crystal, space group, functional, result
LiInWF6, C2/c, r2SCAN+U, W-projected spin moment magnitude from a calculation with spin-orbit coupling 0.91 μB; net spin magnetic moment including spin–orbit interaction 1.95 μB per formula unit
K3AgPu2Se6, C2/m, r2SCAN+rVV10, Pu-projected spin moment magnitude from a calculation with spin-orbit coupling 3.97 μB
FeRuRh2Ir4, P4/mmm, r2SCAN, Fe-projected spin moment magnitude from a calculation with spin-orbit coupling 3.08 μB
Zr6FeSn2, P-62m, r2SCAN, Fe-projected spin moment magnitude from a calculation with spin-orbit coupling 1.81 μB